First-principles data

According to r2SCAN meta-GGA, the 193Ir Mössbauer spectrum of Y-Co-Ir-Ga compound Y$_{2}$CoIrGa$_{4}$ (space group Amm2, no. 38) has an isomer shift against Ir metal (Ir) of 0.50 mm/s.